Formula & Space group & System & Functional & Remark & Result \\
\hline
Pd4SiP & I41/amd & (110) surface, 4.0 Å film & r2SCAN & - & density of states within about 0.2 eV of the Fermi level 0.501 states/eV per atom \\
Hf2Mo3Si4 (010) & P21/c & 6.7 Å slab & rev-vdW-DF2 & - & density of states within about 0.2 eV of the Fermi level 0.552 states/eV per atom \\
CoCu (11-20) & R-3m & 5.0 Å slab & HSE06 & - & density of states within about 0.2 eV of the Fermi level 0.234 states/eV per atom; largest spin moment on one atom 2.162 μB \\
SrAu4ZnIn & - & (100) film, approximately 7 Å thick & HSE06 & - & density of states within about 0.2 eV of the Fermi level 0.289 states/eV per atom \\
MgHfIr2 (110) & Fm-3m & 6.7 Å slab & PBEsol & doubtful & density of states within about 0.2 eV of the Fermi level 0.545 states/eV per atom \\
IrAuSn4 (101) & P4/mmm & 15.0 Å slab & r2SCAN & - & density of states within about 0.2 eV of the Fermi level 0.378 states/eV per atom \\
Hf4RuRh3 & I4/mmm & (100) surface, 11.3 Å film & HSE06 & - & density of states within about 0.2 eV of the Fermi level 0.442 states/eV per atom \\
Pd4Au5 & - & (001) film, parent-cubic {100} orientation, thickness of about 12 Å, with replacement of the outermost gold by zinc & r2SCAN & - & density of states within about 0.2 eV of the Fermi level 0.447 states/eV per atom \\
MgLaNiAl & Cmc21 & - & r2SCAN+rVV10 & - & density of states within about 0.2 eV of the Fermi level 0.368 states/eV per atom \\
Ti6CuTe2 & - & (10-10) film, roughly 12 angstroms thick, using the ordered phase's crystallographic axes & PBEsol & doubtful: the cells may be in different spin or electronic states, so their differences needn't come from the stated change & density of states within about 0.2 eV of the Fermi level 1.447 states/eV per atom \\
MnSi2 & - & (001) film, approx. thickness 15 Å, Au instead of the outermost Si & r2SCAN & - & density of states within about 0.2 eV of the Fermi level 0.373 states/eV per atom; spin polarisation near the Fermi level -10.45 %; largest spin moment on one atom 2.880 μB \\
ordered Hf1.5Zr0.5Pd & P4mm & - & N12-SX & - & density of states within about 0.2 eV of the Fermi level 0.483 states/eV per atom \\
Ba3Ag4Sn2 & C2/m & (010) surface, 9.6 Å film & LDA & - & density of states within about 0.2 eV of the Fermi level 0.714 states/eV per atom \\
SrCu4Ga4 (101) & I4/m & 7.9 Å slab & PBEsol & - & density of states within about 0.2 eV of the Fermi level 0.423 states/eV per atom \\
RuPdGa2 & - & (110) film, approx. thickness 9 Å, Sn instead of the outermost Ga & WC & - & density of states within about 0.2 eV of the Fermi level 0.444 states/eV per atom \\
L12 ScRh3 (311) & - & 3.5 Å slab & LDA & - & density of states within about 0.2 eV of the Fermi level 1.832 states/eV per atom \\
Sr2Cu2Zn & Immm & (100) surface, 4.2 Å film & HSE06 & doubtful & density of states within about 0.2 eV of the Fermi level 0.403 states/eV per atom \\
V7Ge (100) & I4/mmm & 6.3 Å slab & HSE06 & - & density of states within about 0.2 eV of the Fermi level 1.016 states/eV per atom \\
CaNi2Ga2 & P4/nmm & - & rev-vdW-DF2 & - & density of states within about 0.2 eV of the Fermi level 0.606 states/eV per atom \\
EuHgPb & P63mc & (10-10) surface, 8.6 Å film & r2SCAN & doubtful: the average over energy may be far from the value at the Fermi level itself, and can even change the other way & density of states within about 0.2 eV of the Fermi level 1.005 states/eV per atom; spin polarisation near the Fermi level 70.32 % \\
SrGaSi (11-20) & P-6m2 & 10.4 Å slab & PBEsol & - & density of states within about 0.2 eV of the Fermi level 0.404 states/eV per atom \\
CaGa2Al (001) & Pnma & 11.2 Å slab & PBEsol & - & density of states within about 0.2 eV of the Fermi level 0.321 states/eV per atom \\
SrCaAg & C2/m & (001) surface, 14.5 Å film & HSE06 & - & density of states within about 0.2 eV of the Fermi level 0.696 states/eV per atom \\
Au4Cu2Zn3 (001) & C2/m & 5.9 Å slab & BEEF-vdW & doubtful: the k-mesh, or the interpolation on it, may be too coarse & density of states within about 0.2 eV of the Fermi level 0.325 states/eV per atom \\
La6PS5 & C2/m & (010) surface, 18.6 Å film & HSE06 & - & density of states within about 0.2 eV of the Fermi level 0.350 states/eV per atom \\
Sr2Ag2NiO2Se2 & I4/mmm & - & PBEsol & - & density of states within about 0.2 eV of the Fermi level 0.497 states/eV per atom; spin polarisation near the Fermi level -55.44 %; shear modulus (Hill average) 33.83 GPa; Young's modulus (Hill average) 88.20 GPa; elastic constant C11 127.7 GPa; elastic constant C12 91.48 GPa \\
CaPtAl (10-10) & P-62m & 17.8 Å slab & PBEsol & doubtful & density of states within about 0.2 eV of the Fermi level 0.448 states/eV per atom \\
Sc4RuZnGa2 & R-3m & - & PBEsol & - & density of states within about 0.2 eV of the Fermi level 0.482 states/eV per atom; shear modulus (Hill average) 48.07 GPa; Young's modulus (Hill average) 124.8 GPa; elastic constant C11 185.0 GPa; elastic constant C12 72.51 GPa; elastic constant C13 49.02 GPa \\
YAgSn & P63mc & (10-10) surface, 16.2 Å film & r2SCAN & - & density of states within about 0.2 eV of the Fermi level 0.349 states/eV per atom \\
WO2 (110) & Fm-3m & 6.9 Å slab & r2SCAN & - & density of states within about 0.2 eV of the Fermi level 0.657 states/eV per atom \\
Pd8AuZn2 (001) & C2/m & 5.9 Å slab & HSE06 & - & density of states within about 0.2 eV of the Fermi level 0.409 states/eV per atom \\
YRh2Bi2 & Pmmn & (010) surface, 4.7 Å film & r2SCAN & doubtful & density of states within about 0.2 eV of the Fermi level 0.586 states/eV per atom \\